The (100) surface of Mg2SnSiN4 (I-4) (7.1 Å film) was studied in GGA-PBEsol (remark: doubtful: the cells may differ in a second way, such as a distortion that only some of them made, so their differences needn't come from the stated change), where its work function equals 5.4 eV.
the orthorhombic TaWO4 (100) surface (Cmmm) (7.0 Å thick layer) was studied in GGA-PBE, where its surface energy equals 1.3 J/m2.
A neutral As monovacancy (V_As) in cubic BAs (F-43m) (calculated in a cell of 54 atoms) was studied in GGA-PBEsol (remark: doubtful), where its net spin moment of the cell equals 0.110 μB and its largest spin moment on one atom equals 0.004 μB.
An isolated sheet of r-BN (3 ML) was studied in rev-vdW-DF2, where its electron effective mass equals 0.50 m_e.
Within optB88-vdW, an isolated sheet of orthorhombic MoReS4 (Pmma) (3 ML) is found to have a calculated band gap of 0.0 eV.
the tetragonal WPt3 (100) surface (I4/mmm) (7.8 Å thick layer) was studied in GGA-PBE, where its work function equals 5.4 eV.
Within HSE06, a neutral O vacancy in PdCrO2 (C2/m) (32-atom cell) is found to have a net spin moment of the cell of 0.188 μB and a largest spin moment on one atom of 2.349 μB.
the cubic AlN (110) surface (F-43m) (10.8 Å thick layer) was studied in RPBE, where its ionization potential equals 5.4 eV. When AlN (P63mc) is measured, the ionisation energy is 9.5 eV (air-exposed epitaxial film, unchanged after sputter and anneal, synchrotron ARUPS).
Within r2SCAN+D3(BJ), the tetragonal Al3P2As (100) surface (I-4m2) (9.9 Å thick layer) is found to have an electron affinity of 4.6 eV.
Within GGA-PBE, the (0001) surface of Zr3N2 (R-3c) (10.4 Å film) is found to have a density of states within about 0.2 eV of the Fermi level of 0.743 states/eV per atom.
rhombohedral CuAgTi3TeP6O24 (R3) was studied in GGA-PBEsol, where its formation energy equals -2.2 eV/atom.
Within r2SCAN+D3(BJ), a Sb dopant on a S site (Sb_S) (site 1 of 4) in orthorhombic WMo3S8 (Pmm2) (1 out of 16) is found to have a lattice constant a of 3.178 Å, a lattice constant b of 12.58 Å, a lattice constant c of 5.514 Å, a mean distance from the doped site to its 3 nearest neighbours of 2.770 Å and a change in volume per atom of 2.729 %.
Within GGA-PBE, a Sb dopant on a Te site (Sb_Te) in monoclinic SnPb3TeSe3 (Cm) (1 out of 4) is found to have a lattice constant a of 9.085 Å, a lattice constant b of 8.927 Å, a lattice constant c of 6.208 Å, a mean distance from the doped site to its 6 nearest neighbours of 3.131 Å and a change in volume per atom of -0.028 %.
Within LDA, a neutral S monovacancy (V_S) (site 3 of 3) in tetragonal CdHg4S5 (I-4m2) (30-atom cell, chemical potentials of the pure elements) (remark: doubtful: it includes the strain energy of another functional's geometry) is found to have a formation energy of 3.4 eV.
Within GGA-PBEsol, a neutral Na-on-Ce antisite in NaBaCeAsO6 (F-43m) (40-atom cell, from the pure elements) is found to have a formation energy of 9.5 eV.
A neutral Si monovacancy (V_Si) (site 1 of 2) in kyanite (Al2SiO5) (32-atom cell, chemical potentials of the pure elements) was studied in vdW-DF (remark: doubtful: it includes the strain energy of another functional's geometry), where its formation energy equals 13.6 eV.